Q: What does r2SCAN with HSE06 band edges give for a nitrogen atom occupying an oxygen lattice site in sillimanite (Al2SiO5) (Wyckoff 8d, x = 0.22, y = 0.01, z = 0.87) (remark: further charges may be stable)?
A: The trap level Et − Ev (0/−1) is 3.08 eV and the trap depth Ec − Et (0/−1) is 3.99 eV.